DFT results

Calculations on Sc2InS4 (Fd-3m, No. 227) with phonons alone in r2SCAN, at 300 K yield an electron MFP at 300 K (r²SCAN, incl. SOC correction if any) of 2.9 nm and a ρ_ph(300 K) from r2SCAN with any SOC correction of 139.35 μΩ-cm.